DFT results

We ran ωB97M-V//ωB97X-D3(BJ) on the gas-phase dissociative electron attachment e⁻ + InMe2(dmae) → InMe2⁻ + dmae (dmae: 2-dimethylaminoethoxo) (remark: not checked against measurements) and found that its minimum energy thermochemically required for the reaction at 0 K is 2.85 eV. We ran ωB97M-V//ωB97X-D3(BJ) on the gas-phase dissociative electron attachment e⁻ + TaCl3Br2 → TaCl3Br⁻ + Br (remark: not checked against measurements; far from the other functionals; a ground state's spin is unsure) and found that its minimum energy thermochemically required for the reaction at 0 K is 0.71 eV. We ran ωB97M-V//ωB97X-D3(BJ) on the gas-phase ion-pair formation e⁻ + CoCp(CNMe) → Co(CNMe)⁺ + Cp⁻ + e⁻ (CNMe: methyl isocyanide) (remark: not checked against measurements) and found that its minimum energy thermochemically required for the reaction at 0 K is 7.51 eV. When the gas-phase dissociative ionization e⁻ + AlHMeCl → AlHMe + Cl⁺ + 2 e⁻ is calculated with PBE0-D3(BJ)//ωB97X-D3(BJ) (remark: not checked against measurements), the minimum energy thermochemically required for the reaction at 0 K is 18.06 eV. When the gas-phase dissociative ionization e⁻ + Ir(allyl)2 → Ir(allyl) + allyl⁺ + 2 e⁻ is calculated with r2SCAN-D4//ωB97X-D3(BJ) (remark: not checked against measurements), the minimum energy thermochemically required for the reaction at 0 K is 11.93 eV. We ran PBE0-D3(BJ)//ωB97X-D3(BJ) on the loss of H⁻ from H₂SO₄ on gas-phase electron attachment to leave neutral HOSO₃ (parent molecule: sulfuric acid) (remark: not checked against measurements) and found that its minimum energy thermochemically required for the reaction at 0 K is 3.83 eV. When the gas-phase dissociative ionization e⁻ + GeCl2(OH) → GeCl(OH)⁺ + Cl + 2 e⁻ is calculated with CCSD(T)//ωB97X-D3(BJ) (remark: not checked against measurements), the minimum energy thermochemically required for the reaction at 0 K is 11.81 eV. When the gas-phase dissociative ionization e⁻ + Cu(acac)(PH3) → Cu(acac)⁺ + PH3 + 2 e⁻ (acac: acetylacetonato) is calculated with ωB97M-V//ωB97X-D3(BJ) (remark: not checked against measurements; the double hybrid and the other functionals disagree), the minimum energy thermochemically required for the reaction at 0 K is 9.03 eV. When the gas-phase ion-pair formation e⁻ + InH2(SiMe3) → InH(SiMe3)⁺ + H⁻ + e⁻ is calculated with PBE0-D3(BJ)//ωB97X-D3(BJ) (remark: not checked against measurements), the minimum energy thermochemically required for the reaction at 0 K is 7.92 eV. When the electron-induced breakup of a free SiH₃(CF₃) molecule into structurally rearranged SiH₂(CF₃)⁺, a neutral hydrogen atom and 2 outgoing electrons is calculated with ωB97M-V//ωB97X-D3(BJ) (remark: not checked against measurements), the minimum energy thermochemically required for the reaction at 0 K is 10.57 eV. We ran B2GP-PLYP-D3(BJ)//ωB97X-D3(BJ) on the gas-phase dissociative ionization e⁻ + NiF(dmap) → Ni(dmap) + F⁺ + 2 e⁻ (dmap: 1-dimethylamino-2-propoxo) (remark: not checked against measurements; spin-contaminated; an electronic state is unsure) and found that its minimum energy thermochemically required for the reaction at 0 K is 23.30 eV. We ran B2GP-PLYP-D3(BJ)//ωB97X-D3(BJ) on the gas-phase dissociative ionization e⁻ + SiMe2(iPr) → SiMe(iPr)⁺ + CH3 + 2 e⁻ (remark: not checked against measurements) and found that its minimum energy thermochemically required for the reaction at 0 K is 10.14 eV. When gas-phase CuCl⁺ production via e⁻ + CuCl(OH) → CuCl⁺ + OH + 2e⁻ is calculated with CCSD(T)//ωB97X-D3(BJ) (remark: not checked against measurements), the minimum energy thermochemically required for the reaction at 0 K is 12.61 eV. We ran B2GP-PLYP-D3(BJ)//ωB97X-D3(BJ) on the gas-phase dissociative ionization e⁻ + YBr3 → YBr2⁺ + Br + 2 e⁻ (remark: not checked against measurements) and found that its minimum energy thermochemically required for the reaction at 0 K is 11.16 eV. When the polar dissociation of an isolated TaH₂F molecule to TaHF⁺ and H⁻ by electron impact is calculated with ωB97M-V//ωB97X-D3(BJ) (remark: not checked against measurements), the minimum energy thermochemically required for the reaction at 0 K is 10.11 eV. We ran ωB97M-V//ωB97X-D3(BJ) on the gas-phase dissociative ionization e⁻ + InMe2(NHMe) → InMe2⁺ + NHMe + 2 e⁻ (remark: not checked against measurements) and found that its minimum energy thermochemically required for the reaction at 0 K is 8.76 eV.